{"compound": "Ta(NMe2)5 adsorbed on bare α-Al2O3(0001)", "system": "adsorbed without dissociation, 0.73/nm²", "method": "r2SCAN+rVV10", "remark": "not checked against measurements; partly dissociated, with a bond stretched by over 18%; at best metastable, as a reacted form is lower in r2SCAN+rVV10", "adsorption energy E_ads (negative = exothermic) [eV]": -2.76}
{"compound": "H₂S/MgO(100), clean surface", "system": "adsorbed without dissociation, 0.71/nm²", "method": "RPA+rSE@PBEsol//r2SCAN+rVV10", "remark": "at best metastable, as a reacted form is lower in r2SCAN+rVV10", "adsorption energy E_ads (negative = exothermic) [eV]": -0.28}
{"compound": "SiH2(NHtBu)2 adsorbed on α-cristobalite SiO2(101) with 4.9 Si-CH3 per nm²", "system": "adsorbed without dissociation, 0.61/nm²", "method": "RPBE-D3//r2SCAN+rVV10", "remark": "not checked against measurements", "adsorption energy E_ads (negative = exothermic) [eV]": -0.56}
{"compound": "Ni(111) with adsorbed SiCl₄ and no other surface species or termination layer", "system": "adsorbed without dissociation, 1.20/nm²", "method": "rev-vdW-DF2", "remark": "the same calculation in r2SCAN+rVV10 missed its lab check; at best metastable, as a reacted form is lower in r2SCAN+rVV10", "adsorption energy E_ads (negative = exothermic) [eV]": -0.44}
{"compound": "adsorbed C₂H₂ on Rh(111) with preadsorbed Si at 15.9 atoms/nm²", "system": "lateral cell area: 1.01 nm²", "method": "RPBE//rev-vdW-DF2", "remark": "the same calculation in rev-vdW-DF2 missed its lab check on clean surfaces", "E_ads (negative if bound) [eV]": -1.42, "ΔE_ads relative to the clean surface (positive = weaker adsorption) [eV]": 0.68}
{"compound": "(3-aminopropyl)triethoxysilane adsorbed on hydroxylated monoclinic HfO2(-111), with 2.3 terminal OH and 2.3 bridging OH per nm²", "system": "adsorbed without dissociation, 0.76/nm²", "method": "ωB97M-V//r2SCAN+rVV10", "remark": "not checked against measurements; partly dissociated, with a bond stretched by over 18%; a bond of the surface opens", "adsorption energy E_ads (negative = exothermic) [eV]": -2.98}
{"compound": "AlMe2Cl on clean AlN(101̄0)", "system": "adsorbed without dissociation, 1.08/nm²", "method": "HSE06-D3//r2SCAN+rVV10", "remark": "not checked against measurements; counts from the monomer, though the vapour can be largely dimers; at best metastable, as a reacted form is lower in r2SCAN+rVV10", "adsorption energy E_ads (negative = exothermic) [eV]": -3.73}
{"compound": "SiCl2F2 adsorbed on Si-terminated MnP-type RhSi(011) (axes b < a < c)", "method": "optB88-vdW//rev-vdW-DF2", "remark": "the same calculation in rev-vdW-DF2 missed its lab check", "E_ads (negative if bound) [eV]": -0.48, "formation energy w.r.t. HF(g) + SiH₄(g) + HCl(g) + H₂(g) [eV]": -4.77}
{"compound": "dmbd adsorbed on Ru(10-15)", "system": "dmbd: 2,3-dimethylbutadiene", "method": "RPBE//rev-vdW-DF2", "remark": "the same calculation in rev-vdW-DF2 missed its lab check", "E_ads (negative if bound) [eV]": -1.66, "formation energy ΔEf with respect to gaseous CH₄ and H₂ [eV]": 4.85}
{"compound": "HfCl₄ adsorption on OH- and H-covered Ge(100)-2×1, one OH and one H per dimer, all OH on the same side of the row", "system": "adsorbed without dissociation, 0.78/nm²", "method": "HSE06-D3//r2SCAN+rVV10", "remark": "not checked against measurements; at best metastable, as a reacted form is lower in r2SCAN+rVV10", "adsorption energy E_ads (negative = exothermic) [eV]": -1.77}
{"compound": "SiF₂I₂ adsorbed on C54-TiSi₂(111) with Si termination", "method": "optB88-vdW//rev-vdW-DF2", "remark": "the same calculation in rev-vdW-DF2 missed its lab check", "E_ads (negative if bound) [eV]": -0.58, "formation energy w.r.t. HF(g) + SiH₄(g) + HI(g) + H₂(g) [eV]": -4.48}
{"compound": "SiH2(NMe2)2 adsorbed on bare monoclinic ZrO2(-111)", "system": "adsorbed without dissociation, 0.75/nm²", "method": "ωB97M-V//r2SCAN+rVV10", "remark": "not checked against measurements", "adsorption energy E_ads (negative = exothermic) [eV]": -2.36}